Crystal & Space group & Method & Result \\
\hline
ZrGeO4 & P4/mmm & GGA-PBEsol & density 6.250 g cm⁻³; mean nearest-neighbour distance 2.122 angstrom; lattice parameter along the a axis 3.494 angstrom; cell parameter along the c axis 4.959 angstrom; mean distance d_avg of the 8 nearest atoms from the Ge site 2.111 angstrom \\
In4PbTe3 & I4/mcm & r2SCAN meta-GGA & density 6.940 g cm⁻³; mean nearest-neighbour distance 3.187 angstrom; lattice parameter along the a axis 8.824 angstrom; cell parameter along the c axis 12.90 angstrom; mean distance d_avg of the 9 nearest atoms from the In site 3.453 angstrom \\